We ran BEEF-vdW on orthorhombic TlInZnSiTe4 (space group I222) (remark: doubtful: the cell and its end members may not have kept one structure) and found that its energy of mixing from Tl2ZnSiTe4 and In2ZnSiTe4 in the I-42m structure is 0.764 meV/atom.